Formula	Case	Theory	Remark	Result
atomic fluorine adsorbed as a layer on Si-terminated NiSi2(111)	1.15 nm² cell	r²SCAN+rVV10//rev-vdW-DF2	not checked against measurements; the surface itself rearranges; may be far too high, as forms that rebuild the surface were set aside	average formation energy per adsorbate with respect to F2 gas, 10.4 adsorbates/nm² -4.13 eV; average formation energy per adsorbate with respect to F2 gas, 13.0 adsorbates/nm² -4.09 eV; average formation energy per adsorbate with respect to F2 gas, 16.5 adsorbates/nm² -4.03 eV; average formation energy per adsorbate with respect to F2 gas, 17.4 adsorbates/nm² -4.00 eV; average formation energy per adsorbate with respect to F2 gas, 18.2 adsorbates/nm² -4.00 eV
atomic chlorine adsorbed as a layer on Si-terminated NbSi2(10-12)	1.53 nm² cell	optB88-vdW//rev-vdW-DF2	not checked against measurements; the surface itself rearranges; may be far too high, as forms that rebuild the surface were set aside	average formation energy per adsorbate with respect to Cl2 gas, 12.4 adsorbates/nm² -1.60 eV
layer of P adatoms on the (111) surface of Rh	1.01 nm² cell	r²SCAN+rVV10//rev-vdW-DF2	the slab's lower magnetic state isn't used	E_form per adsorbate (mean, 13.9 nm⁻², reference states PH3(g), H2(g)) -1.29 eV; E_form per adsorbate (mean, 15.9 nm⁻², reference states PH3(g), H2(g)) -1.11 eV
Me-amd/Al3Sc(111) (Al/Sc-terminated)	1.16 nm² cell, Me-amd: N,N'-dimethylacetamidinate	optB88-vdW//rev-vdW-DF2	not checked against measurements; the surface itself rearranges; a forced packing, past saturation	adlayer formation energy per adsorbate at 4.3 nm⁻², from CH4(g), NH3(g) and H2(g) 3.58 eV
an adlayer of Al(CH3) on Al-terminated Al3Ta(110)	1.4 nm² cell	optB88-vdW//rev-vdW-DF2	not checked against measurements; at best metastable in rev-vdW-DF2	mean reaction energy per adsorbate for forming the adlayer from Al(s), CH4(g) and H2(g), at 12.9 nm⁻² 0.81 eV
P adatom layer on RhAl(110) terminated by both Al and Rh atoms	1.01 nm² cell	rev-vdW-DF2	not checked against measurements	E_form per adsorbate (mean, 13.8 nm⁻², reference states PH3(g), H2(g)) -0.67 eV; E_form per adsorbate (mean, 14.8 nm⁻², reference states PH3(g), H2(g)) -0.61 eV; E_form per adsorbate (mean, 15.8 nm⁻², reference states PH3(g), H2(g)) -0.53 eV
adsorbed atomic cobalt on Co/Si-terminated CoSi(100)	1.17 nm² cell	RPBE//rev-vdW-DF2	not checked against measurements; the surface itself rearranges; lies above a mixture of thinner and denser layers in rev-vdW-DF2	E_f per adsorbate at 5.1 nm⁻² (average, referenced to bulk Co) 0.67 eV
CHC/Ru(10-15)	1.35 nm² cell	rev-vdW-DF2	at best metastable in rev-vdW-DF2; a forced packing, past saturation	E_form per adsorbate (mean, 11.8 nm⁻², reference states CH4(g), H2(g)) 2.70 eV
layer of SiH adsorbed on the scandium/silicon-terminated (010) facet of ScSi (indexed with c < a < b)	1.16 nm² cell	r²SCAN+rVV10//rev-vdW-DF2	not checked against measurements	E_form per adsorbate (mean, 0.9 nm⁻², reference states SiH4(g), H2(g)) -0.85 eV; E_form per adsorbate (mean, 3.4 nm⁻², reference states SiH4(g), H2(g)) -0.62 eV; E_form per adsorbate (mean, 4.3 nm⁻², reference states SiH4(g), H2(g)) -0.47 eV; E_form per adsorbate (mean, 6.9 nm⁻², reference states SiH4(g), H2(g)) -0.32 eV; E_form per adsorbate (mean, 8.6 nm⁻², reference states SiH4(g), H2(g)) -0.27 eV; E_form per adsorbate (mean, 10.3 nm⁻², reference states SiH4(g), H2(g)) -0.23 eV
CHC/Ni(111)	0.85 nm² cell	r²SCAN+rVV10//rev-vdW-DF2	not checked against measurements	E_form per adsorbate (mean, 1.2 nm⁻², reference states CH4(g), H2(g)) 2.81 eV; E_form per adsorbate (mean, 2.4 nm⁻², reference states CH4(g), H2(g)) 2.79 eV; E_form per adsorbate (mean, 3.5 nm⁻², reference states CH4(g), H2(g)) 2.82 eV; E_form per adsorbate (mean, 4.7 nm⁻², reference states CH4(g), H2(g)) 2.83 eV; E_form per adsorbate (mean, 5.9 nm⁻², reference states CH4(g), H2(g)) 3.12 eV; E_form per adsorbate (mean, 7.1 nm⁻², reference states CH4(g), H2(g)) 3.28 eV
atomic molybdenum adsorbed as a layer on Si-terminated Mo5Si3(110)	1.01 nm² cell	optB88-vdW//rev-vdW-DF2	not checked against measurements; lies above a mixture of thinner and denser layers in rev-vdW-DF2	E_f per adsorbate at 4.0 nm⁻² (average, referenced to bulk Mo) 1.06 eV; E_f per adsorbate at 6.0 nm⁻² (average, referenced to bulk Mo) 0.91 eV; E_f per adsorbate at 8.0 nm⁻² (average, referenced to bulk Mo) 0.86 eV; E_f per adsorbate at 9.9 nm⁻² (average, referenced to bulk Mo) 0.79 eV; E_f per adsorbate at 11.9 nm⁻² (average, referenced to bulk Mo) 0.66 eV
adlayer of CHC on Al-terminated γ-TiAl(110)	1.37 nm² cell	rev-vdW-DF2	not checked against measurements	E_form per adsorbate (mean, 0.7 nm⁻², reference states CH4(g), H2(g)) 2.07 eV; E_form per adsorbate (mean, 2.9 nm⁻², reference states CH4(g), H2(g)) 2.08 eV; E_form per adsorbate (mean, 4.4 nm⁻², reference states CH4(g), H2(g)) 2.27 eV; E_form per adsorbate (mean, 5.8 nm⁻², reference states CH4(g), H2(g)) 2.44 eV; E_form per adsorbate (mean, 7.3 nm⁻², reference states CH4(g), H2(g)) 2.68 eV